Al2S2Se (P-3m1, No. 164) by RPBE (remark: doubtful: it includes the strain energy of another functional's geometry) -> energy of formation -0.71 eV/atom